Simulation summary

According to BLYP, O(i)^{0} in yavapaiite-type BaZrP2O8 (36-atom cell, from the pure elements) (remark: doubtful: it includes the strain energy of another functional's geometry) has a formation energy of 1.9 eV.
According to N12, V(S)^{0} (next to 2 Cd, 1 Hg and 1 Mg) in monoclinic Mg2Cd3HgS6 (Cm) (36-atom cell, from the pure elements) (remark: doubtful: it includes the strain energy of another functional's geometry) has a formation energy of 2.2 eV.
At the DFT-HSE06 level, Te(Zn)^{0} (site 2 of 3) in rhombohedral Cd4Zn3S5Te2 (R3m) (42-atom cell, from the pure elements) (remark: doubtful: it includes the strain energy of another functional's geometry) shows a formation energy of 3.1 eV.
At the vdW-DF level, In(Ag)^{0} (5-fold site) in tetragonal La2Ag3Zn4In (P-4m2) (30-atom cell, from the pure elements) (remark: doubtful: it includes the strain energy of another functional's geometry) shows a formation energy of 0.0 eV.
At the DFT-HSE06 level, Se(S)^{0} in rhombohedral Cs4SSe (R-3m) (24-atom cell, from the pure elements) (remark: doubtful: it includes the strain energy of another functional's geometry) shows a formation energy of -0.3 eV.
According to PET-OMat-S+D3(BJ) (machine-learned potential), V(As)^{0} (site 4 of 5) in monoclinic In5Al3P3As5 (Pm) (32-atom cell, from the pure elements) has a formation energy of 3.2 eV.
At the PET-OMat-S (machine-learned potential) level, H(i)^{0} in triclinic Ti2Nb8Ge3Si3 (P1) (32-atom cell, from the pure elements) shows a formation energy of -0.2 eV.
At the DFT-r2SCAN level, P(As)^{0} in hexagonal Ta5As2P3 (P-6m2) (30-atom cell, from the pure elements) shows a formation energy of -0.7 eV.
At the SG4 level, a neutral H interstitial in Sn2Ge5C (Pm) (32-atom cell, from the pure elements) (remark: doubtful: it includes the strain energy of another functional's geometry) shows a formation energy of -0.4 eV.
According to revTPSS, V(Mn)^{0} in rhombohedral Nb2Mn3Ge (R-3m) (24-atom cell, from the pure elements) (remark: doubtful: it includes the strain energy of another functional's geometry) has a formation energy of 2.8 eV.
According to DFT-PBEsol, a neutral W vacancy (site 1 of 2) in TiW3N4 (Imm2) (32-atom cell, from the pure elements) has a formation energy of -0.3 eV.
According to DFT-HSE06, Te(i)^{0} in orthorhombic MgCdZn4Te6 (Pmm2) (24-atom cell, from the pure elements) (remark: doubtful: it includes the strain energy of another functional's geometry) has a formation energy of 2.2 eV.
At the DFT-PBEsol level, V(Cd)^{0} in orthorhombic CsMg3CdAs3 (Pmm2) (32-atom cell, from the pure elements) shows a formation energy of 2.1 eV.
According to DFT-r2SCAN, Mg(La)^{0} (site 2 of 4) in tetragonal MgLa9Sn2 (P4/mmm) (24-atom cell, from the pure elements) has a formation energy of 0.5 eV.
At the r2SCAN+rVV10+SOC level, S(Sn)^{0} (site 1 of 2) in monoclinic PbSnSSe (Cm) (36-atom cell, from the pure elements) (remark: doubtful: it includes the strain energy of another functional's geometry) shows a formation energy of 1.5 eV.
According to r2SCAN+rVV10, a neutral I vacancy in CsICl6 (R-3m) (32-atom cell, from the pure elements) (remark: doubtful: the cell's symmetry or starting geometry may have kept it from a lower structure) has a formation energy of 5.4 eV.
At the DFT-PBEsol level, V(Pt)^{0} (site 4 of 4) in tetragonal Pt9AuCu2 (P4/mmm) (48-atom cell, from the pure elements) shows a formation energy of 1.4 eV.
According to AM05, a neutral W vacancy (site 1 of 2) in hP16-WB3 (P63/mmc) (48-atom cell, B-rich) (remark: doubtful: it includes the strain energy of another functional's geometry) has a formation energy of 4.9 eV.
At the DFT-PBEsol level, N(i)^{0} in monoclinic Ba3LaO4 (C2/m) (32-atom cell, from the pure elements) shows a formation energy of 0.5 eV.
According to DFT-r2SCAN, a neutral Cd vacancy (site 5 of 5) in MgCd5Se2Te4 (P3m1) (36-atom cell, from the pure elements) has a formation energy of 3.7 eV.
According to MACE-MPA-0 (machine-learned potential), O(i)^{0} in orthorhombic RuAgO3 (Pmmm) (30-atom cell, from the pure elements) has a formation energy of 0.9 eV.
At the DFT-PBEsol level, a neutral C interstitial in NbMo8 (I4/mmm) (27-atom cell, Nb-rich) (remark: doubtful) shows a formation energy of 1.1 eV.
At the DFT-HSE06 level, v(Ti)^{0} in rhombohedral TiV2NiSi2 (R-3m) (24-atom cell, from the pure elements) (remark: doubtful: it includes the strain energy of another functional's geometry) shows a formation energy of 4.1 eV.
According to PET-OMat-S (machine-learned potential), a neutral Ni vacancy (4-fold site) in Ca2Ni3CuGa4 (P-4m2) (30-atom cell, from the pure elements) has a formation energy of 0.6 eV.
According to DFT-HSE06, V(Al)^{0} (next to 8 Ru) in tetragonal Ru4Al3B2 (P4/mmm) (36-atom cell, from the pure elements) (remark: doubtful: it includes the strain energy of another functional's geometry) has a formation energy of 4.4 eV.
At the DFT-PBEsol level, V(Au)^{0} in orthorhombic Sr2IrAuIn4 (Amm2) (32-atom cell, from the pure elements) shows a formation energy of 1.6 eV.
At the DFT-HSE06 level, Mg(Au)^{0} in tetragonal MgAuCu2 (P4/mmm) (32-atom cell, from the pure elements) (remark: doubtful: it includes the strain energy of another functional's geometry) shows a formation energy of 0.9 eV.
According to SCAN+rVV10, v(Cl)^{0} in trigonal CsCrVCl6 (P312) (27-atom cell, from the pure elements) (remark: doubtful: it includes the strain energy of another functional's geometry) has a formation energy of 3.2 eV.
At the OFR2 level, V(Mg)^{0} (site 1 of 2) in orthorhombic Mg3Ga (Pmmn) (32-atom cell, Ga-rich) (remark: doubtful: it includes the strain energy of another functional's geometry) shows a formation energy of -0.1 eV.
According to DFT (LDA), V(Sr)^{0} in tetragonal SrMg5 (P4/mmm) (54-atom cell, Mg-rich) (remark: doubtful: it includes the strain energy of another functional's geometry) has a formation energy of 1.4 eV.
According to r2SCAN+D3(BJ), V(Te)^{0} (site 2 of 5) in trigonal Cd2Zn4SeTe5 (P3m1) (36-atom cell, from the pure elements) has a formation energy of 3.5 eV.
According to r2SCAN+rVV10, Mn(Ni)^{0} (site 2 of 5) in tetragonal VMnNi14 (P4/mmm) (32-atom cell, from the pure elements) (remark: doubtful: it includes the strain energy of another functional's geometry) has a formation energy of -0.8 eV.